First-principles data

r²SCAN+rVV10 run on w-Al0.75Sc0.25N with Zn at 12.5% of the metal sites and charge-balancing vacancies at 4.17% of the N sites, cell and ions relaxed to zero stress, single Al30Sc12Zn6N46 SQS cell finished: V/N_cation = 22.96 Å³, lattice constant ratio (c/a) = 1.535, ⟨u⟩ = 0.4038
HSE06 ΔSCF on r²SCAN+rVV10 geometries run on amorphous Al2O3 surface at a coverage of 7.2 F atoms per nm², surface F atom (bonded to 2 Al; level with the surface's top heavy atom; one of 2 alike) (remark: its lab check passed, but had no case like this; one small patch, and a learned potential made the glass; the surface is metastable, as it has a lower form) finished: vacuum-referenced F 1s core-level binding energy calibrated against one experimental peak = 692.25 eV
PBEsol ΔSCF on r²SCAN+rVV10 geometries run on α-cristobalite SiO2(101) surface with 4.9 single silanol groups per nm², O atom (in C2F3O2; bonded to C; accepting an H bond from O) of the adsorbed product of the step OH* + CF3COOH → O2CCF3* + H2O, θ = 0.61 nm⁻² (remark: its lab check passed, but had no case like this; the product may have lower forms) finished: binding energy E_b of the oxygen 1s level with respect to the vacuum level of the surface without adsorbates (calibrated to one measured line) = 538.59 eV, oxygen 1s core-electron binding energy shift (ΔCEBE) from the same level in the substrate = 0.65 eV
HSE run on substitutional nitrogen impurity (N_O) in low-density (5.24 g cm⁻³) amorphous InGaZnO4, on a fourfold O site with Ga (1.86, 1.90 Å) and Zn (2.03, 2.27 Å) neighbors in the pristine host, Fermi energy at the conduction band edge, with respect to ½N2 and ½O2 (remark: a learned potential made the glass; not checked against measurements, and a related check on crystals missed; one site in one model; includes a lasting rearrangement of the glass) finished: E_form, charge state +1 = 6.21 eV
transition-state theory on ωB97M(2)//PBE0-D3(BJ) run on gas-phase reaction PH2(NiPr2) → PH2(NHiPr) + propene (remark: not checked against measurements) finished: log10 of the first-order rate coefficient at the high-pressure limit, in s⁻¹, at 200 °C = -18.0, log10 of the first-order rate coefficient at the high-pressure limit, in s⁻¹, at 300 °C = -12.5, log10 of the first-order rate coefficient at the high-pressure limit, in s⁻¹, at 400 °C = -8.6
LDA on r²SCAN+rVV10 geometries run on a shorted capacitor of tetragonal (P4mm) BaTiO3 (001) between SrO-ended SrRuO3(001) electrodes, 21 cation planes thick, ending in TiO2, cubic perovskite SrRuO3 strained to fit the film, abrupt single-domain model (remark: not checked against measurements; a band edge may be pinned at the Fermi level) finished: internal electric field along the film normal (positive along the polarization) = -1.9 MV/cm
HSE06 on r²SCAN geometries run on amorphous In-Ga-Zn oxide (In:Ga:Zn = 3:1:1), Ga atom (bonded to 5 O; 3.00 Å from the defect) at interstitial H (charge -1; as a hydroxyl; nearest metals In at 2.7 Å, In at 2.7 Å, In at 2.9 Å, In at 3.0 Å and Ga at 3.0 Å) (remark: such values missed their lab check; a learned potential made the glass; metals trap two of the electrons, and in HSE06 such forms are almost never as stable as charge +1) finished: ⁷¹Ga quadrupole coupling C_Q (eQV_zz/h) = -7.3 MHz
r²SCAN+rVV10 run on Cr(CO)6 bound to hydroxylated monoclinic HfO2(-111), areal OH densities: terminal 2.3/nm², bridging 2.3/nm², adsorbed without dissociation, 0.76/nm² (remark: a bond of the surface opens) finished: Bader charge on the adsorbate (net, positive for electron loss) = -0.30 e, adsorption-induced vacuum level shift = 0.40 eV
r²SCAN+rVV10//rev-vdW-DF2 run on surface reaction MoO(OH)Br2* + H* → MoOBr2* + H2O* on the Si-terminated Mo3Si(110) surface (remark: this method puts whole depositions too far uphill) finished: reaction energy E_rxn, non-interacting separate adsorbates = 0.31 eV
r²SCAN + transition-state theory run on hydrogen interstitial (H_i) in amorphous In-Ga oxide with In:Ga = 3:1, 180-atom cell, configuration 3 (remark: a learned potential made the glass; the activation energy is too high, to judge by measurements) finished: Arrhenius activation energy of the defect diffusivity (q = +1, 100–400 °C) = 1.10 eV, log10 D_0 (cm²/s), q = +1, 100–400 °C = -1.6
r²SCAN run on C (Fd-3m), in biaxial tension in (111), equal strains in the plane, free along its normal finished: stiffness of the softest long-wavelength acoustic mode at 16% biaxial strain = 87.2 GPa
ωB97M-V//ωB97X-D3(BJ) run on formation of the WCl4(NH2)⁺/Cl⁻ ion pair in electron collisions with free WCl5(NH2) molecules (remark: not checked against measurements) finished: thermochemical threshold at 0 K = 6.64 eV
rev-vdW-DF2 run on the reaction RuOF4* → RuF4* + O* on Ru(0001) (remark: this method missed its lab check; the saddle has no imaginary mode on a rigid slab) finished: activation energy from the adsorbed reactant = 0.06 eV, E_a,app (from the gas-phase reactant) = -4.55 eV
r²SCAN molecular dynamics run on (100) face of silicon, 2×1 reconstructed and covered with one hydrogen per dimer atom, after gaining 2.5 HCl units per square nanometer, recoil ejection of Cl from the surface, single trajectory, topmost Cl bonded to 1 surface Si atom and given 4.792 eV of kinetic energy along the outward normal, 1.18 nm² supercell, T = 0 K finished: maximum displacement magnitude among slab atoms when the Cl2(SiH) has just cleared the surface = 0.25 Å
r²SCAN run on Σ21 coincidence site lattice (541)[-111] symmetric tilt boundary in face-centred cubic Al (remark: not checked against measurements; the work of separation may be too high) finished: work of separation of the interface = 1.65 J/m²
ωB97M-V without VV10//ωB97X-D3(BJ) run on gaseous Cu(hfac), name: (hexafluoroacetylacetonato)copper finished: total dipole moment = 2.86 D
RPBE on r²SCAN geometries run on Cu3Ge (Pmmn, orthorhombic), shear displacement by [010] across the (201) plane, slip between neighbouring atomic layers 1.47 Å apart, cell setting with b < c < a (remark: not checked against measurements) finished: unstable stacking-fault energy, relaxed only along the normal = 957 mJ/m²
PBEsol on HSE06 geometries run on monoclinic O2Zr, H–O complex (H_i–O_i), charge 0, spin 1/2, about C1 symmetry, nucleus: Zr with 8 O at 2.10 to 2.40 Å, 2.21 Å from the atom with the most spin (remark: this charge is never the stable one) finished: local spin population from Voronoi analysis = -0.007 electrons
r²SCAN run on hydrogen interstitial (H_i) in amorphous In-Zn oxide with In:Zn = 1:2, averaged over sites (remark: a learned potential made the glass; not checked against measurements; leaves out levels buried in the valence band, so may be too shallow; some of its traps are shallow in r2SCAN, and may ionise in a larger cell) finished: filled Kohn-Sham defect level relative to the conduction band minimum (charge -1, as a hydroxyl beside two trapped electrons) = -0.01 eV
rev-vdW-DF2 run on phenol adsorbed on bare cubic TaN(100), distorted, adsorbed without dissociation, 0.65/nm² (remark: the same calculation in r2SCAN+rVV10 missed its lab check; the thin slab distorts; the surface is metastable, as it has a lower form) finished: ΔE_ads (negative means binding) = -1.93 eV
HSE06 on r²SCAN+rVV10 geometries run on B3-type Al0.67Sc0.33N with La at 4.17% cation-site occupancy, cell and ions relaxed to zero stress, single Al30Sc16La2N48 SQS cell (remark: not checked against measurements) finished: E_VBM − E_VBM(wurtzite), aligned at the anions = 0.02 eV, CBM offset from the wurtzite phase with alignment at the anions = -0.53 eV
RPBE//rev-vdW-DF2 run on Ni(CH2CHCH) adsorbed on NiAl(110) exposing both Al and Ni atoms (remark: the same calculation in rev-vdW-DF2 missed its lab check) finished: formation energy with Ni(s), CH4(g) and H2(g) as reference states = 4.84 eV
ωB97M-V/SMD//B3LYP-D4 run on Hf–O scission reaction between H3PO4 and a water-solvated hafnium silicate cluster (HfF3-OSi(OH)3), 1 M etchant, 3 more waters treated explicitly, bond from the metal to the incoming group forms first (remark: this method missed its lab check; includes the metal's uptake of water; the metal may hold too few waters; forms with a further bridge, which can be much lower, were left out) finished: relative electronic energy of the pre-reactive complex (separated reactants set to zero) = -158.7 kJ mol⁻¹, ΔE_elec of Int1 (incoming non-aqua ligand coordinated to the metal, bond not yet cleaved) relative to infinitely separated reactants = -129.1 kJ mol⁻¹, electronic energy of the second saddle point (H transfer) relative to the separated-reactant asymptote = -122.3 kJ mol⁻¹, IM2 electronic energy vs. isolated reactants (non-water ligand added to metal, target bond unbroken) = -174.9 kJ mol⁻¹, electronic energy change from the separated reactants to transition state 3 (hydrogen transfer) = -158.7 kJ mol⁻¹, electronic energy of the third intermediate relative to the separated reactants (with the bond whole and a new group other than water on the metal) = -164.5 kJ/mol
a collision-limit estimate on CCSD(T)//PBE0-D3(BJ) run on the gas-phase reaction InMe2(NEt2) → InMe(NEt2) + Me (remark: not checked against measurements) finished: log10 of an upper bound on the high-pressure rate constant in s⁻¹ at 200 °C = -11.0, log10 of an upper bound on the high-pressure rate constant in s⁻¹ at 300 °C = -5.8, log10 of an upper bound on the high-pressure rate constant in s⁻¹ at 400 °C = -2.2